Calculated properties

K2Pt3Te4 (space group Fmmm); r2SCAN+rVV10; density-of-states mass of the electrons 1.13 mₑ; electron mass in the lightest direction 0.33 mₑ; electron mass in the heaviest direction 2.28 mₑ; electrons' distance to the next band at their edge 0.86 eV; density-of-states mass of the holes 0.56 mₑ; hole mass in the lightest direction 0.28 mₑ
tetragonal KAu$_{2}$Bi intermetallic (space group P4/nmm); r2SCAN+rVV10; density-of-states mass of the electrons 0.22 mₑ; electron mass in the lightest direction 0.11 mₑ; electron mass in the heaviest direction 0.86 mₑ; electrons' distance to the next band at their edge 1.14 eV; density-of-states mass of the holes 3.17 mₑ; hole mass in the lightest direction 0.76 mₑ
orthorhombic Bi$_{2}$O$_{2}$(TeO$_{3}$) (space group Aem2); r2SCAN+rVV10; density-of-states mass of the electrons 0.92 mₑ; electron mass in the lightest direction 0.53 mₑ; electron mass in the heaviest direction 2.61 mₑ; electrons' distance to the next band at their edge 1.07 eV; density-of-states mass of the holes 1.83 mₑ; hole mass in the lightest direction 1.23 mₑ
tetragonal YBi$_{3}$O$_{2}$S$_{4}$ (space group P4mm); r2SCAN+rVV10; density-of-states mass of the electrons 1.15 mₑ; electron mass in the lightest direction 0.21 mₑ; electrons' distance to the next band at their edge 0.41 eV; density-of-states mass of the holes 1.35 mₑ; hole mass in the lightest direction 0.18 mₑ; holes' distance to the next band at their edge 0.14 eV
CuHS (space group Pmn21); r2SCAN+D4; density-of-states mass of the electrons 0.34 mₑ; electrons' least distance to the next band, among the states near their edge 0.40 eV; electron mass in the lightest direction 0.20 mₑ; electron mass in the heaviest direction 0.59 mₑ; electrons' distance to the next band at their edge 0.47 eV; density-of-states mass of the holes 0.97 mₑ
monoclinic Te$_{2}$S (space group C2); DFT (r2SCAN); density-of-states mass of the electrons 0.42 mₑ; electron mass in the lightest direction 0.30 mₑ; electron mass in the heaviest direction 0.83 mₑ; electrons' distance to the next band at their edge 0.48 eV; density-of-states mass of the holes 2.12 mₑ; hole mass in the lightest direction 0.21 mₑ
orthorhombic ordered ZrNI$_{0.5}$Br$_{0.5}$ (space group Pmm2); r2SCAN+D4; density-of-states mass of the electrons 1.31 mₑ; electrons' least distance to the next band, among the states near their edge 1.45 eV; electron mass in the lightest direction 0.32 mₑ; electrons' distance to the next band at their edge 1.56 eV; density-of-states mass of the holes 2.69 mₑ; holes' least distance to the next band, among the states near their edge 0.24 eV
half-Heusler ScRhTe; DFT (r2SCAN); density-of-states mass of the electrons 2.12 mₑ; electron mass in the lightest direction 0.53 mₑ; electron mass in the heaviest direction 0.53 mₑ; electrons' distance to the next band at their edge 0.52 eV; density-of-states mass of the holes 0.97 mₑ; hole mass in the lightest direction 0.31 mₑ
trigonal magnesium indium sulfide Mg$_{2}$In$_{2}$S$_{5}$ (space group P$\bar{3}$m1); DFT (r2SCAN); density-of-states mass of the electrons 0.23 mₑ; electron mass in the lightest direction 0.23 mₑ; electron mass in the heaviest direction 0.27 mₑ; electrons' distance to the next band at their edge 0.88 eV; density-of-states mass of the holes in r2SCAN 5.75 mₑ; hole mass in the lightest direction 1.70 mₑ
rhombohedral lithium chromium sulfide LiCrS$_{2}$ (space group R3m); DFT (r2SCAN); density-of-states mass of the electrons 2.91 mₑ; electron mass in the lightest direction 0.96 mₑ; electron mass in the heaviest direction 4.95 mₑ; electrons' distance to the next band at their edge 0.27 eV; density-of-states mass of the holes 2.92 mₑ; hole mass in the lightest direction 2.47 mₑ
rhombohedral aluminum sulfide AlS (space group R3m); r2SCAN+rVV10; density-of-states mass of the electrons 1.37 mₑ; electron mass in the lightest direction 0.49 mₑ; electron mass in the heaviest direction 0.83 mₑ; electrons' distance to the next band at their edge 1.66 eV; density-of-states mass of the holes 3.20 mₑ; hole mass in the lightest direction 0.28 mₑ
trigonal GaTeBr (space group P3m1); r2SCAN+rVV10; density-of-states mass of the electrons 1.81 mₑ; electron mass in the lightest direction 0.32 mₑ; electron mass in the heaviest direction 1.16 mₑ; electrons' distance to the next band at their edge 1.60 eV; density-of-states mass of the holes 1.56 mₑ; hole mass in the lightest direction 0.63 mₑ
cubic Sr$_{2}$AlSbO$_{6}$ (space group Fm$\bar{3}$m); DFT (r2SCAN); density-of-states mass of the electrons 0.33 mₑ; electron mass in the lightest direction 0.34 mₑ; electron mass in the heaviest direction 0.34 mₑ; electrons' distance to the next band at their edge 2.94 eV; density-of-states mass of the holes 4.86 mₑ; hole mass in the lightest direction 1.71 mₑ
orthorhombic NaMnBi intermetallic (space group Cmcm); r2SCAN+rVV10; density-of-states mass of the electrons 1.46 mₑ; electron mass in the lightest direction 0.60 mₑ; electron mass in the heaviest direction 1.52 mₑ; electrons' distance to the next band at their edge 0.20 eV; density-of-states mass of the holes 1.73 mₑ; hole mass in the lightest direction 0.24 mₑ
orthorhombic Sr$_{3}$Sc$_{2}$O$_{5}$I$_{2}$ (space group Cmcm); r2SCAN+rVV10; density-of-states mass of the electrons 1.48 mₑ; electron mass in the lightest direction 0.57 mₑ; electrons' distance to the next band at their edge 0.23 eV; density-of-states mass of the holes 4.36 mₑ; hole mass in the lightest direction 0.82 mₑ; holes' distance to the next band at their edge 0.00 eV
rhombohedral barium lead tin sulfide BaPb$_{3}$SnS$_{5}$ (space group R3m); r2SCAN+rVV10; density-of-states mass of the electrons 0.29 mₑ; electron mass in the lightest direction 0.24 mₑ; electron mass in the heaviest direction 0.61 mₑ; electrons' distance to the next band at their edge 0.90 eV; density-of-states mass of the holes 0.76 mₑ; hole mass in the lightest direction 0.35 mₑ